{"compound": "amorphous InGaZnO4", "system": "O atom (neighbours Ga at 1.85 Å (which has 4 O), Zn at 1.95 Å (4 O), Zn at 2.09 Å (4 O); H at 1.96 Å; 1.96 Å from the defect) at interstitial H (charge 0; as H on metal; nearest metals Zn at 1.7 Å, Ga at 2.4 Å, In at 2.7 Å, Zn at 2.8 Å and Ga at 2.9 Å)", "method": "r2SCAN", "remark": "a learned potential made the glass; the structure isn't a minimum in HSE06; this form is never the stable one in HSE06", "s contribution to the local spin moment in the PAW sphere [electrons]": 0.008, "on-site p spin magnetisation within the PAW radius [electrons]": 0.120}